{"compound": "HgCd2S3", "space_group": "Cc, monoclinic", "system": "(010) surface plane, terminated by HgCdS2 over Cd2S2, from the bulk band edges", "method": "HSE", "IP [eV]": 6.58}
{"compound": "Ca2MoO4", "space_group": "Pbca", "system": "(010) surface, ending in O over Ca, from the bulk band edges", "method": "r2SCAN+U", "IP [eV]": 4.50}
{"compound": "KMgP", "space_group": "P4/nmm, tetragonal", "system": "(103) surface plane, terminated by KP over Mg, from the bulk band edges", "method": "HSE", "IP [eV]": 3.58}
{"compound": "WOF3", "space_group": "P212121, orthorhombic", "system": "(101) surface plane, terminated by F over a half layer of F, F, F and W, from the bulk band edges", "method": "r2SCAN+U", "IP [eV]": 8.12}
{"compound": "C8H14N2O9Sr", "space_group": "C2/c", "system": "(100) surface, ending in half a plane of SrO over H, from the bulk band edges", "method": "HSE", "IP [eV]": 5.89}
{"compound": "tolovkite (IrSbS)", "space_group": "P213", "system": "(111) surface, ending in 3 Sb over S, from the bulk band edges", "method": "r²SCAN", "IP [eV]": 5.38}
{"compound": "MnF5", "space_group": "Pnma", "system": "(110) surface, ending in 2 F over 3 F, from the bulk band edges", "method": "r2SCAN+rVV10", "remark": "The electron affinity lies outside the usual range, so it may be wrong", "IP [eV]": 9.74}
{"compound": "CaMgB14", "space_group": "Imma, orthorhombic", "system": "(010) surface plane, terminated by B over B and 3 B, from the bulk band edges", "method": "HSE", "IP [eV]": 5.08}
{"compound": "Sn4(C2O4)(PO4)2", "space_group": "P21/c, monoclinic", "system": "(011) surface plane, terminated by O over SnO, P and SnO, from the bulk band edges", "method": "HSE", "IP [eV]": 6.95}
{"compound": "LaZnAsO", "space_group": "R-3m, rhombohedral", "system": "(0001) surface plane, terminated by Zn over As, from the bulk band edges", "method": "HSE", "IP [eV]": 4.70}
{"compound": "AsS2", "space_group": "P-1, triclinic", "system": "(-111) surface plane, terminated by AsS over S, from the bulk band edges", "method": "r2SCAN+rVV10", "IP [eV]": 5.62}
{"compound": "TiVO3", "space_group": "R3c, rhombohedral", "system": "(10-11) surface plane, terminated by a half layer of O over O and Ti, from the bulk band edges", "method": "r2SCAN+U", "IP [eV]": 4.89}
{"compound": "cubic barium difluoride", "space_group": "Fm-3m, cubic", "system": "(110) surface plane, terminated by a half layer of BaF2 over BaF2, from the bulk band edges", "method": "r²SCAN", "IP [eV]": 7.28}
{"compound": "TiP2O6F2", "space_group": "P-3m1, trigonal", "system": "(0001) surface plane, terminated by F over P, from the bulk band edges", "method": "HSE", "IP [eV]": 9.06}
{"compound": "pekovite (SrSi2B2O8)", "system": "(001) surface plane, terminated by 2 O over SrB2O, from the bulk band edges", "method": "HSE", "IP [eV]": 8.16}
{"compound": "TlCuHfSe3", "space_group": "Cmcm", "system": "(041) surface, ending in half a plane of HfSe2 over Se, from the bulk band edges", "method": "r²SCAN", "IP [eV]": 4.85}
{"compound": "HoBi2O4Br", "space_group": "P4/mmm, tetragonal", "system": "(102) surface plane, terminated by O over O and Bi, from the bulk band edges", "method": "r²SCAN", "remark": "4f levels left out", "IP [eV]": 5.96}
{"compound": "YTi2O5", "space_group": "Pmmn", "system": "(111) surface, ending in O over O, O and TiO, from the bulk band edges", "method": "r²SCAN", "IP [eV]": 3.12}
{"compound": "NiSc7Br12", "space_group": "R-3", "system": "(10-10) surface, ending in Br over Br, Br, Sc, Br, Sc, Br, ScBr and NiSc, from the bulk band edges", "method": "HSE", "IP [eV]": 4.30}
{"compound": "antifluorite dipotassium telluride", "system": "(110) surface plane, terminated by a half layer of K2Te over K2Te, from the bulk band edges", "method": "r2SCAN+rVV10", "IP [eV]": 4.33}
{"compound": "AgIn2SbTe2", "space_group": "I-4m2", "system": "(001) surface, ending in half a plane of Ag over Te, from the bulk band edges", "method": "r2SCAN+rVV10", "IP [eV]": 4.89}
{"compound": "ordered In0.875Al0.125Sb", "space_group": "F-43m, cubic", "system": "(110) surface plane, terminated by In4Sb4 over In3AlSb4, from the bulk band edges", "method": "r2SCAN+rVV10", "IP [eV]": 4.74}
{"compound": "C2H7N4NaO2", "space_group": "Pnma, orthorhombic", "system": "(010) surface plane, terminated by 2 H over O and H, from the bulk band edges", "method": "HSE", "IP [eV]": 6.43}
{"compound": "BaCu2SnSe4", "space_group": "Ama2", "system": "(011) surface, ending in Se over 2 Cu, from the bulk band edges", "method": "HSE", "IP [eV]": 5.58}
{"compound": "ZrF4 (zirconium(IV) fluoride)", "space_group": "P21/c, monoclinic", "system": "(010) surface plane, terminated by 2 F over ZrF, from the bulk band edges", "method": "HSE", "IP [eV]": 12.48}
{"compound": "C40 chromium disilicide", "space_group": "P6222, hexagonal", "system": "(10-10) surface plane, terminated by a half layer of Si over Cr, from the bulk band edges", "method": "r²SCAN", "IP [eV]": 4.48}
{"compound": "PrY3S6", "space_group": "P21/m, monoclinic", "system": "(30-1) surface plane, terminated by S over 2 S, from the bulk band edges", "method": "HSE", "remark": "4f levels left out", "IP [eV]": 6.68}
{"compound": "BaSrMnSe3", "space_group": "Pnma", "system": "(100) surface, ending in Ba over Se, from the bulk band edges", "method": "HSE", "IP [eV]": 4.65}
{"compound": "BaCaZnP2", "space_group": "Cmc21, orthorhombic", "system": "(010) surface plane, terminated by Ba over P, from the bulk band edges", "method": "r2SCAN+rVV10", "IP [eV]": 2.47}
{"compound": "LiB6C", "space_group": "Amm2, orthorhombic", "system": "(010) surface plane, terminated by Li over 2 B, from the bulk band edges", "method": "HSE", "IP [eV]": 5.36}
{"compound": "NaPrTe2", "space_group": "Fd-3m, cubic", "system": "(211) surface plane, terminated by a half layer of NaPrTe2 over NaPrTe2, from the bulk band edges", "method": "r2SCAN+rVV10", "remark": "4f levels left out", "IP [eV]": 4.95}
{"compound": "Mg6SiO8", "space_group": "Fm-3m, cubic", "system": "(100) surface plane, terminated by Mg2SiO4 over O, from the bulk band edges", "method": "r²SCAN", "IP [eV]": 6.25}